{"formula": "(0001) surface of β-Si3N4 covered by 6.0 NH2 and 6.0 NH per nm²", "case": "reaction N-AlMe2* + NH3 + NH3 → N-AlMe(NH2)* + CH4 + NH3 (co-reactant's ligand exchange; following N-H* + AlMe3 → N-AlMe2* + CH4; the grafted Al is bonded to one N and two NH2 of the surface), lateral cell area of 1.50 nm²", "xc": "r2SCAN+rVV10", "remark": "other bonds change too", "Al-N bond length of the newly formed bond in the product [Å]": 1.77}